DFT results

Formula & Symmetry & Case & Method & Remark & γ$_{surf}$ [J/m2] \\
\hline
Sc$_{2}$In intermetallic & P6$_{3}$/mmc & (10-10) surface plane, 17.3 Å film & DFT (LDA) & doubtful: it includes the strain energy of another functional's geometry & 1.59 \\
tantalum vanadium carbide TaVC$_{2}$ & P4/mmm & (110) surface plane, 8.7 Å film & DFT-r2SCAN & - & 1.45 \\
platinum palladium silicide PtPdSi & C2/m & (010) surface plane, 5.9 Å film & DFT-r2SCAN & doubtful: it includes the strain energy of another functional's geometry & 1.42 \\
tungsten niobium oxide WNbO$_{4}$ & Cmmm & (010) surface plane, 7.0 Å film & DFT-r2SCAN & - & 1.22 \\